Relaxed structures from a DFT study of the reaction O-H* + O-Al(OH)2* → (O)2Al(OH)* + H2O (condensation; following O-H* + AlMe3 → O-AlMe2* + CH4 and then O-AlMe2* + H2O → O-AlMe(OH)* + CH4 and then O-AlMe(OH)* + H2O → O-Al(OH)2* + CH4; the grafted Al is bonded to one O and one OH of the surface) on hydroxylated α-Al2O3(0001), with 15.3 bridging OH per nm²

They can include metastable forms, forms that only their symmetry keeps from distorting, and reference structures, such as a clean host or a free molecule. Many lattices were held, and may come from another functional. Learned potentials proposed many of the starting structures, and made any amorphous part.

A slab (50 Al, 20 H and 85 O atoms), relaxed in r2SCAN+rVV10 with the first 35 atoms held:
155
Lattice="12.5758 0 0 -6.2879 10.891 0 0 0 22.5" pbc="T T F"
Al 0.001 0 6
Al 8.085 1.556 6
Al 3.594 3.112 6
Al -0.897 4.668 6
Al 7.187 6.224 6
Al 2.696 7.78 6
Al -1.796 9.335 6
O 11.002 0.59 6.137
O 1.299 1.069 6.137
O 3.871 1.453 6.137
O 6.511 2.146 6.137
O 9.383 2.625 6.137
O -0.621 3.009 6.137
O 2.019 3.702 6.137
O 4.892 4.181 6.137
O 7.464 4.565 6.137
O -2.472 5.258 6.137
O 0.401 5.737 6.137
O 2.972 6.121 6.137
O 5.612 6.814 6.137
O -4.091 7.293 6.137
O -1.519 7.677 6.137
O 1.121 8.369 6.137
O 3.994 8.848 6.137
O 6.565 9.233 6.137
O -3.37 9.925 6.137
O -0.498 10.404 6.137
O 2.074 10.788 6.137
Al 5.39 1.038 7.002
Al 0.899 2.594 7.002
Al 8.984 4.149 7.002
Al 4.492 5.705 7.002
Al 0.001 7.261 7.002
Al -4.49 8.817 7.002
Al 3.594 10.373 7.002
Al 2.694 0.518 7.279
Al 10.779 2.073 7.28
Al 6.292 3.63 7.279
Al 1.796 5.188 7.275
Al -2.695 6.743 7.276
Al 5.391 8.298 7.281
Al 0.901 9.855 7.278
O 4.276 0.071 8.28
O 6.788 0.559 8.277
O 9.601 0.93 8.277
O -0.213 1.62 8.279
O 2.297 2.117 8.28
O 5.111 2.49 8.282
O 7.87 3.175 8.281
O 10.378 3.667 8.273
O 0.616 4.044 8.282
O 3.382 4.728 8.279
O 5.891 5.222 8.282
O 8.7 5.597 8.277
O -1.123 6.294 8.265
O 1.4 6.785 8.274
O 4.212 7.153 8.277
O 6.972 7.844 8.279
O -3.095 8.34 8.274
O -0.286 8.716 8.275
O 2.48 9.401 8.28
O 4.991 9.891 8.278
O -4.774 10.267 8.277
Al 3.601 3.106 9.146
Al -0.918 4.668 9.149
Al 8.092 1.551 9.152
Al 7.195 6.222 9.153
Al 2.701 7.785 9.162
Al -1.804 9.34 9.151
Al 6.289 10.885 9.153
Al 5.395 1.034 9.611
Al 0.891 2.585 9.605
Al 8.98 4.145 9.615
Al 4.508 5.704 9.601
Al -0.018 7.291 9.584
Al -4.495 8.814 9.61
Al 3.596 10.364 9.615
O 0.166 5.649 10.398
O 2.981 6.321 10.439
O 8.364 0.114 10.461
O 11.191 0.476 10.466
O 1.119 0.963 10.463
O 3.869 1.68 10.46
O 6.7 2.03 10.467
O 9.201 2.514 10.466
O -0.616 3.232 10.458
O 2.221 3.604 10.467
O 4.696 4.084 10.497
O 7.461 4.784 10.464
O -2.287 5.129 10.471
O 5.804 6.698 10.464
O 8.302 7.181 10.461
O -1.528 7.904 10.451
O 1.308 8.24 10.463
O 3.802 8.728 10.469
O 6.565 9.456 10.461
O -3.185 9.813 10.463
O -0.68 10.294 10.463
Al 1.712 5.226 11.179
Al 2.698 0.509 11.388
Al 10.788 2.076 11.391
Al 6.303 3.622 11.395
Al -2.684 6.725 11.381
Al 5.389 8.294 11.389
Al 0.913 9.836 11.384
Al 12.556 0.02 11.723
Al 8.071 1.564 11.722
Al 3.586 3.113 11.721
Al 7.17 6.242 11.722
Al -1.813 9.347 11.717
Al -0.87 4.667 11.755
Al 2.656 7.741 11.773
O 6.949 0.426 12.606
H 4.828 0.592 12.646
O 9.614 1.099 12.564
O -0.411 1.545 12.622
O 2.454 2 12.605
O 5.13 2.635 12.56
O 7.672 3.09 12.626
O -2.011 3.55 12.627
O 0.69 4.277 12.571
O 6.045 5.103 12.617
O 8.712 5.759 12.564
O -1.303 6.216 12.604
O 1.635 6.554 12.607
H -0.558 6.845 12.615
O 4.242 7.303 12.557
O 6.772 7.764 12.621
O -2.938 8.213 12.6
H 7.528 8.377 12.642
O -0.268 8.86 12.555
O 2.27 9.294 12.629
O 5.142 9.776 12.605
O -4.763 10.434 12.563
O -2.216 10.869 12.62
H 0.333 2.175 12.657
H 8.427 3.704 12.652
H 3.039 9.891 12.651
O 3.264 4.577 12.837
H 4.009 5.217 12.798
H 7.343 0.142 13.435
H 2.825 1.72 13.447
H -1.596 3.255 13.444
H 6.447 4.821 13.444
H -2.546 7.931 13.431
H 5.522 9.49 13.44
H 9.78 1.352 13.473
H 5.284 2.877 13.474
H 8.881 6.017 13.471
H 4.385 7.535 13.476
H -0.089 9.107 13.462
H -4.597 10.68 13.474
Al 1.724 5.165 13.656
O 1.833 5.081 15.351
H 1.141 5.327 15.961

A slab (50 Al, 20 H and 85 O atoms), relaxed in r2SCAN+rVV10 with the first 35 atoms held:
155
Lattice="12.5758 0 0 -6.2879 10.891 0 0 0 22.5" pbc="T T F"
Al 0.001 0 6
Al 8.085 1.556 6
Al 3.594 3.112 6
Al -0.897 4.668 6
Al 7.187 6.224 6
Al 2.696 7.78 6
Al -1.796 9.335 6
O 11.002 0.59 6.137
O 1.299 1.069 6.137
O 3.871 1.453 6.137
O 6.511 2.146 6.137
O 9.383 2.625 6.137
O -0.621 3.009 6.137
O 2.019 3.702 6.137
O 4.892 4.181 6.137
O 7.464 4.565 6.137
O -2.472 5.258 6.137
O 0.401 5.737 6.137
O 2.972 6.121 6.137
O 5.612 6.814 6.137
O -4.091 7.293 6.137
O -1.519 7.677 6.137
O 1.121 8.369 6.137
O 3.994 8.848 6.137
O 6.565 9.233 6.137
O -3.37 9.925 6.137
O -0.498 10.404 6.137
O 2.074 10.788 6.137
Al 5.39 1.038 7.002
Al 0.899 2.594 7.002
Al 8.984 4.149 7.002
Al 4.492 5.705 7.002
Al 0.001 7.261 7.002
Al -4.49 8.817 7.002
Al 3.594 10.373 7.002
Al 2.694 0.518 7.279
Al 10.779 2.073 7.28
Al 6.292 3.63 7.279
Al 1.796 5.188 7.275
Al -2.695 6.743 7.276
Al 5.391 8.298 7.281
Al 0.901 9.856 7.278
O 4.276 0.071 8.28
O 6.789 0.559 8.277
O 9.601 0.93 8.278
O -0.213 1.62 8.279
O 2.297 2.117 8.281
O 5.112 2.49 8.283
O 7.87 3.175 8.281
O 10.378 3.667 8.274
O 0.616 4.045 8.282
O 3.382 4.728 8.279
O 5.891 5.222 8.282
O 8.7 5.597 8.277
O -1.124 6.294 8.264
O 1.4 6.786 8.274
O 4.212 7.153 8.277
O 6.972 7.844 8.279
O -3.095 8.341 8.274
O -0.286 8.716 8.275
O 2.48 9.402 8.28
O 4.991 9.892 8.278
O -4.774 10.267 8.277
Al 3.602 3.106 9.147
Al -0.918 4.669 9.149
Al 8.092 1.551 9.153
Al 7.194 6.222 9.154
Al 2.701 7.785 9.162
Al -1.804 9.34 9.15
Al -6.286 10.886 9.153
Al 5.395 1.034 9.611
Al 0.891 2.586 9.605
Al 8.981 4.145 9.615
Al 4.508 5.704 9.601
Al -0.018 7.292 9.584
Al -4.494 8.814 9.61
Al 3.596 10.365 9.616
O 0.165 5.649 10.397
O 2.981 6.322 10.438
O 8.364 0.115 10.461
O 11.192 0.477 10.466
O 1.119 0.964 10.462
O 3.869 1.68 10.459
O 6.7 2.03 10.467
O 9.201 2.515 10.466
O -0.615 3.233 10.459
O 2.221 3.605 10.468
O 4.696 4.085 10.498
O 7.46 4.785 10.464
O -2.287 5.129 10.471
O 5.804 6.698 10.464
O 8.303 7.181 10.461
O -1.528 7.904 10.451
O 1.308 8.24 10.463
O 3.803 8.729 10.469
O 6.565 9.456 10.461
O -3.185 9.813 10.462
O -0.68 10.294 10.463
Al 1.712 5.229 11.178
Al 2.698 0.51 11.386
Al 10.789 2.076 11.391
Al 6.303 3.622 11.394
Al -2.684 6.724 11.38
Al 5.389 8.295 11.39
Al 0.913 9.836 11.384
Al 12.557 0.02 11.723
Al 8.071 1.565 11.723
Al 3.585 3.114 11.723
Al 7.169 6.242 11.722
Al -1.813 9.347 11.717
Al -0.869 4.668 11.756
Al 2.659 7.743 11.772
O 6.95 0.426 12.607
H 4.83 0.592 12.645
O 9.614 1.101 12.565
O -0.41 1.546 12.621
O 2.455 1.998 12.606
O 5.13 2.635 12.559
O 7.671 3.09 12.626
O -2.009 3.551 12.628
O 0.692 4.279 12.573
O 6.045 5.103 12.618
O 8.711 5.759 12.564
O -1.303 6.217 12.604
O 1.635 6.556 12.603
H -0.56 6.847 12.615
O 4.244 7.304 12.557
O 6.772 7.765 12.621
O -2.938 8.213 12.6
H 7.529 8.377 12.642
O -0.269 8.861 12.555
O 2.271 9.294 12.629
O 5.142 9.777 12.605
O -4.763 10.435 12.563
O -2.215 10.87 12.62
H 0.335 2.174 12.659
H 8.426 3.705 12.652
H 3.04 9.891 12.652
O 3.264 4.573 12.845
H 4.014 5.209 12.81
H 7.349 0.141 13.434
H 2.833 1.711 13.442
H -1.592 3.258 13.444
H 6.452 4.819 13.442
H -2.545 7.93 13.431
H 5.523 9.49 13.439
H 9.781 1.355 13.473
H 5.283 2.877 13.473
H 8.882 6.016 13.471
H 4.388 7.53 13.477
H -0.094 9.118 13.461
H -4.599 10.682 13.473
Al 1.724 5.172 13.657
O 1.819 5.1 15.353
H 1.228 5.549 15.953

A slab (50 Al, 20 H and 85 O atoms), relaxed in r2SCAN+rVV10 with the first 35 atoms held:
155
Lattice="12.5758 0 0 -6.2879 10.891 0 0 0 22.5" pbc="T T F"
Al 0.001 0 6
Al 8.085 1.556 6
Al 3.594 3.112 6
Al -0.897 4.668 6
Al 7.187 6.224 6
Al 2.696 7.78 6
Al -1.796 9.335 6
O 11.002 0.59 6.137
O 1.299 1.069 6.137
O 3.871 1.453 6.137
O 6.511 2.146 6.137
O 9.383 2.625 6.137
O -0.621 3.009 6.137
O 2.019 3.702 6.137
O 4.892 4.181 6.137
O 7.464 4.565 6.137
O -2.472 5.258 6.137
O 0.401 5.737 6.137
O 2.972 6.121 6.137
O 5.612 6.814 6.137
O -4.091 7.293 6.137
O -1.519 7.677 6.137
O 1.121 8.369 6.137
O 3.994 8.848 6.137
O 6.565 9.233 6.137
O -3.37 9.925 6.137
O -0.498 10.404 6.137
O 2.074 10.788 6.137
Al 5.39 1.038 7.002
Al 0.899 2.594 7.002
Al 8.984 4.149 7.002
Al 4.492 5.705 7.002
Al 0.001 7.261 7.002
Al -4.49 8.817 7.002
Al 3.594 10.373 7.002
Al 2.693 0.521 7.279
Al 10.781 2.076 7.278
Al 6.288 3.633 7.279
Al 1.797 5.186 7.281
Al -2.695 6.74 7.278
Al 5.39 8.297 7.28
Al 0.9 9.854 7.276
O 4.279 0.065 8.282
O 6.787 0.557 8.281
O 9.601 0.933 8.272
O -0.215 1.622 8.278
O 2.297 2.114 8.276
O 5.106 2.486 8.278
O 7.867 3.178 8.278
O 10.38 3.671 8.276
O 0.614 4.041 8.274
O 3.377 4.735 8.278
O 5.889 5.226 8.276
O 8.698 5.599 8.277
O -1.117 6.293 8.28
O 1.396 6.785 8.277
O 4.208 7.155 8.278
O 6.972 7.845 8.281
O -3.093 8.335 8.278
O -0.286 8.713 8.275
O 2.48 9.402 8.278
O 4.993 9.894 8.277
O -4.773 10.265 8.277
Al 0.006 0.002 9.15
Al 8.092 1.56 9.142
Al -1.797 9.33 9.135
Al 3.59 3.113 9.152
Al -0.896 4.664 9.155
Al 7.186 6.22 9.155
Al 2.697 7.777 9.156
Al 5.385 1.043 9.606
Al 0.895 2.601 9.612
Al 8.979 4.154 9.608
Al 4.485 5.706 9.611
Al -0.006 7.249 9.6
Al -4.5 8.809 9.61
Al 3.605 10.367 9.599
O 8.375 0.133 10.442
O 0.206 5.617 10.446
O 11.187 0.477 10.462
O 1.109 0.965 10.462
O 3.869 1.673 10.462
O 6.694 2.029 10.467
O 9.193 2.521 10.461
O -0.629 3.229 10.463
O 2.203 3.591 10.465
O 4.706 4.073 10.458
O 7.459 4.787 10.461
O -2.292 5.144 10.463
O 2.963 6.345 10.458
O 5.797 6.7 10.463
O 8.303 7.183 10.47
O -1.515 7.911 10.478
O 1.284 8.273 10.454
O 3.797 8.739 10.463
O 6.562 9.456 10.462
O -3.189 9.822 10.452
O -0.677 10.294 10.481
Al 0.945 9.877 11.314
Al 2.687 0.526 11.383
Al 10.779 2.071 11.383
Al 6.285 3.632 11.386
Al 1.786 5.201 11.421
Al -2.685 6.722 11.416
Al 5.382 8.294 11.39
Al 12.548 0.016 11.718
Al 8.06 1.585 11.713
Al 3.569 3.141 11.715
Al -0.936 4.69 11.726
Al 7.161 6.246 11.725
Al 2.665 7.755 11.737
Al -1.852 9.359 11.682
O 6.952 0.405 12.599
H 4.809 0.622 12.63
O 9.593 1.091 12.559
O -0.43 1.536 12.624
O 2.451 1.994 12.603
H 0.316 2.16 12.645
O 5.111 2.645 12.561
O 7.654 3.092 12.628
O 10.519 3.542 12.604
O 0.608 4.209 12.573
O 3.155 4.64 12.62
O 6.039 5.106 12.608
O 8.697 5.766 12.571
O -1.307 6.219 12.599
O 1.52 6.673 12.58
O 4.22 7.314 12.551
O 6.757 7.769 12.623
O -2.959 8.236 12.588
H 7.51 8.387 12.635
O 2.253 9.308 12.598
O 5.129 9.778 12.6
H 3.022 9.906 12.639
O -4.77 10.439 12.564
O -2.206 10.865 12.622
H 8.412 3.704 12.651
H 3.871 5.292 12.691
O -0.311 8.873 12.68
Al 0.007 7.13 13.259
H 7.431 0.122 13.386
H 2.841 1.726 13.44
H -1.659 3.275 13.438
H 6.438 4.824 13.436
H 5.502 9.485 13.436
H 9.769 1.36 13.462
H 5.27 2.923 13.465
H 0.883 4.415 13.469
H 8.903 5.955 13.487
H 4.363 7.484 13.482
H -2.716 8.04 13.496
H -0.265 9.442 13.46
H -4.621 10.717 13.469
O -0.137 7.326 14.967
H 0.63 7.357 15.537

A slab (50 Al, 20 H and 85 O atoms), relaxed in r2SCAN+rVV10 with the first 35 atoms held:
155
Lattice="12.5758 0 0 -6.2879 10.891 0 0 0 22.5" pbc="T T F"
Al 0.001 0 6
Al 8.085 1.556 6
Al 3.594 3.112 6
Al -0.897 4.668 6
Al 7.187 6.224 6
Al 2.696 7.78 6
Al -1.796 9.335 6
O 11.002 0.59 6.137
O 1.299 1.069 6.137
O 3.871 1.453 6.137
O 6.511 2.146 6.137
O 9.383 2.625 6.137
O -0.621 3.009 6.137
O 2.019 3.702 6.137
O 4.892 4.181 6.137
O 7.464 4.565 6.137
O -2.472 5.258 6.137
O 0.401 5.737 6.137
O 2.972 6.121 6.137
O 5.612 6.814 6.137
O -4.091 7.293 6.137
O -1.519 7.677 6.137
O 1.121 8.369 6.137
O 3.994 8.848 6.137
O 6.565 9.233 6.137
O -3.37 9.925 6.137
O -0.498 10.404 6.137
O 2.074 10.788 6.137
Al 5.39 1.038 7.002
Al 0.899 2.594 7.002
Al 8.984 4.149 7.002
Al 4.492 5.705 7.002
Al 0.001 7.261 7.002
Al -4.49 8.817 7.002
Al 3.594 10.373 7.002
Al 2.696 0.52 7.28
Al 10.781 2.075 7.281
Al 6.288 3.631 7.278
Al 1.797 5.184 7.279
Al -2.694 6.742 7.279
Al 5.394 8.299 7.279
Al 0.896 9.855 7.275
O 4.273 0.068 8.275
O 6.789 0.557 8.277
O 9.599 0.93 8.283
O -0.216 1.624 8.282
O 2.295 2.119 8.278
O 5.105 2.489 8.277
O 7.871 3.176 8.279
O 10.382 3.667 8.278
O 0.614 4.046 8.279
O 3.378 4.735 8.277
O 5.89 5.226 8.275
O 8.7 5.597 8.276
O -1.112 6.289 8.277
O 1.397 6.782 8.273
O 4.21 7.156 8.277
O 6.971 7.846 8.278
O -3.094 8.336 8.275
O -0.284 8.711 8.277
O 2.484 9.405 8.273
O 4.993 9.895 8.281
O -4.772 10.267 8.277
Al 7.19 6.221 9.148
Al 2.693 7.781 9.12
Al 0.009 0.003 9.153
Al 8.084 1.554 9.152
Al 3.589 3.115 9.156
Al -0.896 4.668 9.152
Al -1.803 9.333 9.158
Al 5.377 1.049 9.6
Al 0.903 2.601 9.618
Al 8.98 4.142 9.607
Al 4.495 5.697 9.605
Al 0.001 7.262 9.605
Al -4.486 8.818 9.608
Al 3.601 10.373 9.608
O 2.966 6.331 10.447
O 1.33 8.281 10.438
O -0.702 10.3 10.438
O 8.367 0.103 10.473
O 11.19 0.473 10.473
O 1.114 0.961 10.464
O 3.864 1.682 10.457
O 6.701 2.029 10.457
O 9.201 2.508 10.47
O -0.619 3.232 10.473
O 2.193 3.605 10.479
O 4.707 4.073 10.46
O 7.462 4.781 10.46
O -2.292 5.135 10.458
O 0.209 5.64 10.473
O 5.805 6.698 10.457
O 8.298 7.182 10.458
O -1.518 7.89 10.459
O 3.819 8.74 10.47
O 6.571 9.458 10.461
O -3.179 9.801 10.468
Al 0.85 9.868 11.317
Al 2.705 0.507 11.385
Al 10.786 2.062 11.395
Al 6.286 3.618 11.385
Al -2.706 6.736 11.374
Al 5.426 8.3 11.385
Al 1.779 5.222 11.461
Al 2.752 7.727 11.644
Al 12.561 0.018 11.727
Al 8.078 1.57 11.726
Al 3.556 3.143 11.719
Al -0.929 4.669 11.715
Al 7.165 6.23 11.716
Al -1.778 9.337 11.756
O 6.938 0.428 12.536
H -0.598 6.8 12.464
O 4.268 7.305 12.525
H 4.811 0.617 12.63
O 9.608 1.072 12.582
O -0.417 1.539 12.631
O 2.437 1.996 12.596
O 5.102 2.656 12.566
O 7.661 3.084 12.629
O 10.53 3.538 12.614
O 0.605 4.27 12.615
O 3.161 4.657 12.623
O 6.048 5.099 12.612
O 8.706 5.758 12.562
O -1.341 6.198 12.607
O 1.571 6.765 12.641
O 6.788 7.761 12.619
O -2.926 8.213 12.612
H 7.553 8.364 12.643
O -0.235 8.917 12.593
O 5.145 9.769 12.616
O -4.763 10.427 12.564
O -2.217 10.877 12.609
H 0.347 2.142 12.666
H 8.411 3.705 12.657
H 3.898 5.287 12.679
O 2.264 9.214 12.704
H 2.976 9.864 12.873
H 2.813 1.729 13.44
H -1.627 3.263 13.435
H 6.462 4.809 13.43
H -2.537 7.943 13.45
H 5.557 9.47 13.432
H 6.98 0.207 13.467
H 9.754 1.377 13.479
H 5.246 2.952 13.466
H 0.764 4.663 13.477
H 8.869 6.038 13.464
H 4.421 7.439 13.46
Al 0.975 8.135 13.539
H -4.581 10.672 13.472
O 0.861 8.203 15.236
H 1.27 7.563 15.816

A slab (50 Al, 20 H and 85 O atoms), relaxed in r2SCAN+rVV10 with the first 35 atoms held:
155
Lattice="12.5758 0 0 -6.2879 10.891 0 0 0 22.5" pbc="T T F"
Al 0.001 0 6
Al 8.085 1.556 6
Al 3.594 3.112 6
Al -0.897 4.668 6
Al 7.187 6.224 6
Al 2.696 7.78 6
Al -1.796 9.335 6
O 11.002 0.59 6.137
O 1.299 1.069 6.137
O 3.871 1.453 6.137
O 6.511 2.146 6.137
O 9.383 2.625 6.137
O -0.621 3.009 6.137
O 2.019 3.702 6.137
O 4.892 4.181 6.137
O 7.464 4.565 6.137
O -2.472 5.258 6.137
O 0.401 5.737 6.137
O 2.972 6.121 6.137
O 5.612 6.814 6.137
O -4.091 7.293 6.137
O -1.519 7.677 6.137
O 1.121 8.369 6.137
O 3.994 8.848 6.137
O 6.565 9.233 6.137
O -3.37 9.925 6.137
O -0.498 10.404 6.137
O 2.074 10.788 6.137
Al 5.39 1.038 7.002
Al 0.899 2.594 7.002
Al 8.984 4.149 7.002
Al 4.492 5.705 7.002
Al 0.001 7.261 7.002
Al -4.49 8.817 7.002
Al 3.594 10.373 7.002
Al 2.694 0.518 7.279
Al 10.779 2.073 7.28
Al 6.292 3.63 7.279
Al 1.796 5.188 7.275
Al -2.695 6.743 7.276
Al 5.391 8.298 7.281
Al 0.901 9.855 7.278
O 4.276 0.071 8.28
O 6.789 0.559 8.277
O 9.601 0.93 8.277
O -0.213 1.62 8.279
O 2.296 2.118 8.281
O 5.112 2.49 8.283
O 7.87 3.175 8.281
O 10.378 3.667 8.274
O 0.616 4.045 8.282
O 3.382 4.728 8.279
O 5.89 5.222 8.282
O 8.7 5.597 8.277
O -1.124 6.294 8.264
O 1.4 6.786 8.274
O 4.212 7.153 8.277
O 6.972 7.844 8.279
O -3.096 8.341 8.274
O -0.287 8.716 8.275
O 2.48 9.401 8.279
O 4.991 9.892 8.278
O -4.774 10.267 8.277
Al 3.602 3.106 9.147
Al -0.919 4.669 9.149
Al 8.092 1.551 9.153
Al 7.195 6.222 9.154
Al 2.701 7.785 9.161
Al -1.805 9.34 9.151
Al -6.286 10.886 9.153
Al 5.395 1.033 9.611
Al 0.892 2.586 9.605
Al 8.98 4.144 9.615
Al 4.509 5.704 9.601
Al -0.019 7.292 9.583
Al -4.494 8.813 9.61
Al 3.596 10.364 9.615
O 0.164 5.65 10.396
O 2.981 6.321 10.437
O 8.364 0.114 10.461
O 11.192 0.476 10.466
O 1.119 0.964 10.463
O 3.869 1.68 10.46
O 6.701 2.029 10.467
O 9.201 2.514 10.466
O -0.615 3.232 10.459
O 2.222 3.606 10.47
O 4.696 4.085 10.499
O 7.46 4.784 10.465
O -2.287 5.129 10.471
O 5.804 6.698 10.464
O 8.303 7.181 10.461
O -1.528 7.904 10.451
O 1.309 8.24 10.461
O 3.803 8.728 10.469
O 6.565 9.456 10.461
O -3.185 9.813 10.463
O -0.68 10.293 10.463
Al 1.71 5.23 11.177
Al 2.699 0.51 11.387
Al 10.788 2.075 11.391
Al 6.303 3.621 11.395
Al -2.684 6.724 11.38
Al 5.39 8.295 11.39
Al 0.913 9.835 11.384
Al 12.557 0.021 11.723
Al 8.071 1.564 11.723
Al 3.585 3.115 11.725
Al 7.169 6.242 11.723
Al -1.813 9.346 11.718
Al -0.869 4.667 11.756
Al 2.659 7.742 11.77
O 6.949 0.425 12.606
H 4.832 0.59 12.643
O 9.615 1.099 12.564
O -0.41 1.546 12.621
O 2.456 1.998 12.607
O 5.131 2.634 12.559
O 7.671 3.089 12.626
O -2.011 3.55 12.626
O 0.692 4.279 12.572
O 6.045 5.103 12.619
O 8.712 5.758 12.564
O -1.303 6.216 12.604
O 1.637 6.554 12.599
H -0.56 6.847 12.615
O 4.244 7.304 12.558
O 6.773 7.765 12.621
O -2.937 8.213 12.6
H 7.529 8.377 12.643
O -0.267 8.858 12.554
O 2.27 9.293 12.628
O 5.142 9.777 12.604
O -4.763 10.435 12.563
O -2.214 10.869 12.619
H 0.334 2.174 12.659
H 8.427 3.703 12.653
H 3.039 9.89 12.65
H 4.017 5.206 12.817
O 3.268 4.571 12.855
H 7.342 0.137 13.435
H 2.836 1.712 13.443
H -1.597 3.257 13.444
H 6.451 4.819 13.443
H -2.547 7.93 13.432
H 5.521 9.491 13.44
H 9.783 1.35 13.473
H 5.287 2.873 13.474
H 8.882 6.014 13.471
H 4.385 7.531 13.478
H -0.085 9.098 13.463
H -4.601 10.685 13.474
Al 1.723 5.171 13.657
O 1.808 5.111 15.354
H 1.157 5.473 15.952
